ZnIn2Se4 in P-42m, neutral Zn vacancy, 28-atom cell, from the pure elements | SevenNet-0 (machine-learned potential) | E_f 2.7 eV
La₃Ag₃Zn₈ in C2/m, neutral Zn_{La} (site 1 of 2), 28-atom supercell, elemental reference states | DFT (PBEsol) | E_f 2.1 eV